Calculated properties

The (10-10) surface plane of trigonal In3Sb2 [P-3m1, #164] (film thickness 8.5 Å) was studied in DFT-PBEsol, where its specific surface energy equals 0.5 J m-2.
The (1 1 0) surface plane of tetragonal Pd3MoHf4 [P4/mmm, #123] (film thickness 11.5 Å) was studied in DFT-HSE06 (remark: doubtful: it includes the strain energy of another functional's geometry), where its specific surface energy equals 1.8 J m-2.
The (1 0 0) surface plane of tetragonal FeLaGe3 [I4mm, #107] (film thickness 8.6 Å) was studied in DFT-r2SCAN (remark: doubtful: it includes the strain energy of another functional's geometry), where its specific surface energy equals 0.9 J m-2.
Within DFT-r2SCAN, the (1 0 0) surface plane of tetragonal AlPdCaSi2 [I-4m2, #119] (film thickness 6.1 Å) is found to have a specific surface energy of 1.2 J m-2.
Within DFT-PBEsol, the (1 0 0) surface plane of double perovskite ReCaBa2O6 [I4/m, #87] (film thickness 8.8 Å) is found to have a specific surface energy of 1.0 J m-2.
Within MACE-MPA-0 (machine-learned potential), the (010) surface of Sr5AgO6 [C2/m] (10.5 Å film) is found to have a specific surface energy of 1.1 J m-2.
Within r²SCAN+SOC, the (110) surface of La5Ag4Al [P4/mmm] (10.6 Å film) (remark: doubtful: it includes the strain energy of another functional's geometry) is found to have a specific surface energy of 0.8 J m-2.
Within MEAM (force field), the (0001) surface plane of hexagonal Co [P6/mmm, #191] (film thickness 8.8 Å) is found to have a specific surface energy of 2.1 J m-2. Measurements on Co (Fm-3m) find a mean surface energy of 2.282 J/m² (high temperature, near melting point).
The (1 0 0) surface plane of tetragonal AlCd2AgS4 [I-42m, #121] (film thickness 8.6 Å) was studied in DFT-r2SCAN, where its specific surface energy equals 0.7 J m-2.
Within vdW-DF-cx, the (1 0 0) surface plane of tetragonal NiPtW [I4mm, #107] (film thickness 5.4 Å) (remark: doubtful: it includes the strain energy of another functional's geometry) is found to have a specific surface energy of 3.1 J m-2.
Within PET-OMat-S (machine-learned potential), the (100) surface of CaCo2Sn2 [I4/mmm] (4.2 Å film) is found to have a specific surface energy of 0.8 J m-2.
The (101) surface of AuAlS2 [P42/m] (8.3 Å film) was studied in DFT-HSE06, where its specific surface energy equals 0.4 J m-2.
The (11-20) surface of Ti3MoC4 [R-3m] (7.6 Å film) was studied in DFT-HSE06 (remark: doubtful: it includes the strain energy of another functional's geometry), where its specific surface energy equals 3.6 J m-2.
Within DFT-HSE06, the (010) surface of HgIn2PbCl4 [C2/m] (8.7 Å film) is found to have a specific surface energy of 0.1 J m-2.
Within MACE-MPA-0 (machine-learned potential), the (110) surface of VRuCoGa [F-43m] (8.2 Å film) is found to have a specific surface energy of 2.0 J m-2.
The (11-20) surface plane of rhombohedral Sr2AsCl [R-3m, #166] (film thickness 6.7 Å) was studied in DFT-r2SCAN, where its specific surface energy equals 0.8 J m-2.
Within PET-OMat-S (machine-learned potential), the (11-20) surface plane of rhombohedral MoTiC [R3m, #160] (film thickness 6.0 Å) is found to have a specific surface energy of 3.0 J m-2.
The (100) surface of SrScSn [P4/nmm] (4.8 Å film) was studied in MS1 (remark: doubtful: it includes the strain energy of another functional's geometry), where its specific surface energy equals 0.8 J m-2.
Within DFT-PBEsol, the (0 1 0) surface plane of orthorhombic CuSc2Se [Cmcm, #63] (film thickness 10.5 Å) is found to have a specific surface energy of 0.5 J m-2.
Within vdW-DF, the (0001) surface plane of Sm-type Li (film thickness 22.3 Å) is found to have a specific surface energy of 0.6 J m-2.
Within PET-OMat-S (machine-learned potential), the (1 1 0) surface plane of tetragonal MoCaO4 [I4_1/amd, #141] (film thickness 7.8 Å) is found to have a specific surface energy of 0.5 J m-2.
Within DFT-PBEsol, the (11-20) surface plane of rhombohedral VBaF6 [R-3m, #166] (film thickness 3.7 Å) is found to have a specific surface energy of 0.2 J m-2.
Within DFT-HSE06, the (100) surface of CuGaAl [P4/nmm] (16.3 Å film) (remark: doubtful: it includes the strain energy of another functional's geometry) is found to have a specific surface energy of 1.2 J m-2.
Within r²SCAN+D3(BJ), the (1 1 0) surface plane of monoclinic V2Mg2O7 [C2/m, #12] (film thickness 5.0 Å) is found to have a specific surface energy of 0.8 J m-2.
Within SevenNet-0 (machine-learned potential), the (0 1 0) surface plane of monoclinic GaPt3Fe [C2/c, #15] (film thickness 7.2 Å) is found to have a specific surface energy of 1.5 J m-2.
The (110) surface of TiRu2Al [P4/mmm] (8.5 Å film) was studied in PET-OMat-S (machine-learned potential), where its specific surface energy equals 2.3 J m-2.
Within DFT-r2SCAN, the (1 0 0) surface plane of tetragonal Ni4Pt4Fe [I4/mmm, #139] (film thickness 7.8 Å) is found to have a specific surface energy of 2.4 J m-2.
Within PET-OMat-S (machine-learned potential), the (100) surface of VCr8 [I4/mmm] (8.5 Å film) is found to have a specific surface energy of 3.5 J m-2.
The (10-10) surface plane of rhombohedral Pb4S2SeTe [R-3m, #166] (film thickness 6.2 Å) was studied in DFT-r2SCAN, where its specific surface energy equals 0.4 J m-2.
The (010) surface of Zr5TiZn6 [Cmmm] (13.8 Å film) was studied in r²SCAN+rVV10, where its specific surface energy equals 2.1 J m-2.
The (0 1 0) surface plane of monoclinic Ga2In2P3As [Cm, #8] (film thickness 8.1 Å) was studied in DFT-r2SCAN, where its specific surface energy equals 0.6 J m-2.
The (11-20) surface plane of hexagonal HfTe [P-6m2, #187] (film thickness 9.2 Å) was studied in DFT-HSE06 (remark: doubtful: it includes the strain energy of another functional's geometry), where its specific surface energy equals 1.2 J m-2.